monoclinic HfZrGe$_2$O$_8$ (C2/m) was studied in MACE-MPA-0 (machine-learned potential), where its lowest ω$_{opt}$(Γ) (< 0 if imaginary) equals 64.52 cm-1.
Within r2SCAN, tetragonal CaPt$_2$ZnGa intermetallic (P4/nmm) is found to have a bulk modulus K of 117 GPa.